Computed values

Compound  Space group  Theory  Result
O<sub>4</sub>ScW  Cm, no. 8  r2SCAN+U  ΔE<sub>f</sub> -2.87 eV atom⁻¹
Li2(OH)Cl  P4mm  HSE06  theoretical lowest direct bandgap 7.11 eV
Co<sub>3</sub>NRh  Pm-3m, no. 221  r2SCAN  maximum local magnetic moment 1.79 μ_B; J<sub>s</sub> 1.44 T; magnitude of the spin polarization at the Fermi level 85 %; energy advantage of parallel spin alignment over the best alternative arrangement 154 meV per magnetic atom
TiBe2C2  I4/mmm  r2SCAN  average volume per atom 7.5 Å3/atom